First-principles data

- tetragonal CaNiGe (P4/nmm): r2SCAN meta-GGA density of electronic states g(E) within roughly 0.2 eV on either side of the Fermi level 0.690 states/eV per atom, polarization-averaged intraband plasma energy 4.227 eV, ħω_p,ab 4.790 eV, ωp ∥ c 2.777 eV, product of resistivity and electron mean free path, averaged over directions 12.04 10⁻¹⁶ Ω m², in-plane ρλ product 9.332 10⁻¹⁶ Ω m²